Compound; Case; Theory; Remark; Surface excess energy per unit area relative to the parent crystal, averaged over both sides [J/m2]; Energy above the bulk wurtzite phase (P63mc) [meV per cation]
unsupported w-ZnO(0001) film (P6_3mc, 6 cation layers); no adsorbates; PBEsol on r2SCAN+rVV10 geometries; "not checked against measurements; the relaxation didn't fully converge; unsure, as the film's gap is nearly or fully closed in r2SCAN+rVV10; includes the effect of the field from its faces' net charge; it may have no barrier to the lower form; only metastable"; 1.656; 311.4